| formula | space group | case | method | remark | result |
|---|---|---|---|---|---|
| BiInAu2Ba | I-4m2 | - | r2SCAN meta-GGA | - | lattice parameter a 4.751 angstrom; lattice parameter c 12.26 angstrom |
| CuAgBa2 | P-1 | neutral Ba vacancy defect (7-fold site), supercell of 32 atoms | r2SCAN meta-GGA | - | DOS near E_F (about ±0.4 eV) 0.707 states/eV per atom |
| Zr2NbSi2 | P4/mbm | - | DFT-LDA | - | ΔH_f -0.93 eV atom⁻¹ |
| AuK5Cl4 | C2/m | (010) surface plane, t_film = 6.7 Å | PET-OMat-S (machine-learned potential) | - | surface energy σ 0.23 J/m² |
| Ir5Rh2Co7 | P3m1 | - | DFT-LDA | - | DOS near E_F (about ±0.4 eV) 1.222 states/eV per atom; spin polarisation in the vicinity of the Fermi level -10.41 %; max. atomic spin moment m_s 1.829 μB |
| NpAl3 | Pm-3m | neutral B interstitial, 32-atom cell, Al-rich | GGA-PBEsol | not the ground state | formation energy 0.65 eV |
| La2Ir3CuAl4 | C222 | neutral Cu-on-Al antisite (site 1 of 3), 30-atom cell | GGA-PBEsol | - | DOS near E_F (about ±0.4 eV) 0.638 states/eV per atom |
| AlCu2Hf | P63/mmc | Sn incorporated on the Al sublattice, site fraction 1/8 | DFT-LDA | - | DOS near E_F (about ±0.4 eV) 0.356 states/eV per atom |
| Al3Pt4Sr2Si | C222 | neutral Si self-interstitial, relative to the pure elements, supercell of 30 atoms | N12 | doubtful: it includes the strain energy of another functional's geometry | formation energy 1.24 eV |
| Sn2Pb3STe4 | R3m | - | r2SCAN meta-GGA | - | m_e* 0.17 m₀ |
| beta-dichromium nitride | P-31m | (10-10) surface plane, t_film = 12.3 Å | DFT-LDA | - | DOS near E_F (about ±0.2 eV) 0.956 states/eV per atom |
| Nb2Ta2TiC4 | Cm | - | GGA-PBEsol | - | ΔH_f -0.74 eV atom⁻¹ |
| Al4TaHf | F-43m | Sc incorporated on the Hf sublattice, site fraction 1/4 | r2SCAN meta-GGA | - | lattice parameter a 7.317 angstrom; avg. dopant–NN distance (16 neighbors) 3.083 angstrom; volumetric strain based on volume per atom 0.472 % |
| CuLuSi | P63/mmc | (11-20) surface plane, t_film = 6.1 Å | r2SCAN meta-GGA | - | surface energy σ 1.91 J/m² |
| Ti5GaSi2 | I4/mcm | neutral Si vacancy, 32-atom cell | GGA-PBEsol | - | DOS near E_F (about ±0.4 eV) 1.138 states/eV per atom |
| Mg2RhAl3 | R-3m | Au substituting for Rh, 1 in 4 | r2SCAN meta-GGA | doubtful | DOS near E_F (about ±0.4 eV) 0.324 states/eV per atom |
| CrZrB | P4/nmm | (001) surface plane, t_film = 20.1 Å | HSE06 hybrid DFT | - | WF 3.56 eV |
| Ga2InAs2Sb | Imm2 | (100) surface plane, t_film = 4.2 Å | PBEsol+D3 | - | calculated band-gap energy 1.33 eV |
| Ba2SeH2 | P-3m1 | neutral H vacancy defect, supercell of 30 atoms | GGA-PBEsol | - | net spin magnetic moment per cell 1 μB; max. atomic spin moment m_s 0.027 μB |
| KIO2F2 | Pca21 | (100) surface, 4.1 Å film | r2SCAN meta-GGA | - | surface energy σ 0.20 J/m² |
| Ga5InSb6 | R3 | Se incorporated on the Sb sublattice (site 4 of 4), site fraction 1/24 | DFT-LDA | doubtful: it includes the strain energy of another functional's geometry | substitution energy E_sub 0.09 eV |
| PtHf2Si2 | P4/mbm | (100) surface plane, t_film = 12.6 Å | HSE03+SOC | doubtful: this k-mesh is coarse for a metal | WF 3.61 eV |
| La6GeSe5 | C2/m | (010) surface plane, t_film = 19.3 Å | SOGGA | - | DOS near E_F (about ±0.2 eV) 0.513 states/eV per atom |
| Mo3WP6As2 | Cm | Ge incorporated on the P sublattice (site 2 of 6), site fraction 1/18 | r²SCAN+D3(BJ) | - | DOS near E_F (about ±0.4 eV) 0.204 states/eV per atom |
| Pd5HfSi | Cmmm | - | HSE06 hybrid DFT | - | calculated band-gap energy 0.00 eV |
| AlGaZn3N4 | Cc | neutral N vacancy defect (site 1 of 4), supercell of 36 atoms | r2SCAN meta-GGA | - | net spin magnetic moment per cell 1 μB; max. atomic spin moment m_s 0.044 μB |
| Zn3HgCdTe5 | R3m | (11-20) surface plane, t_film = 8.8 Å | PET-OMat-S (machine-learned potential) | - | surface energy σ 0.16 J/m² |
| A15 PtNb3 | - | Ge incorporated on the Nb sublattice, site fraction 1/24 | r2SCAN meta-GGA | - | DOS near E_F (about ±0.4 eV) 0.917 states/eV per atom |
| Ba4SiCl4 | C2/m | Cs incorporated on the Ba sublattice (next to 4 Cl and 2 Si), site fraction 1/12 | r2SCAN meta-GGA | doubtful | substitution energy E_sub 1.21 eV |
| WBa2O3F4 | Cc | As incorporated on the O sublattice (site 3 of 3), site fraction 1/12 | WC | - | net spin magnetic moment per cell 1 μB; max. atomic spin moment m_s 0.656 μB |
| Mo2Ba4S5O3 | C2/m | - | PET-MAD-S 1.6 (machine-learned potential) | - | Debye temperature derived from elastic moduli 335.8 K |
| Al3Cu2Ru | P4/mmm | (101) surface plane, t_film = 14.2 Å | HSE06 hybrid DFT | doubtful: it includes the strain energy of another functional's geometry | surface energy σ 2.03 J/m² |